Simulation summary

3C-GaP, Hf-on-Ga substitution, charge 0, spin 1/2, about D2 symmetry, nucleus: P with 3 Ga at 2.35 to 2.36 Å and 1 Hf at 2.49 Å, 2.49 Å from the atom with the most spin, mean of 4 alike by HSE (remark: the isotropic part lacks core polarization) → eigenvalue of A(³¹P) closest to zero -45.5 MHz, intermediate-magnitude principal value of the ³¹P hyperfine tensor -49.9 MHz, ³¹P principal hyperfine coupling constant (largest in magnitude) -52.2 MHz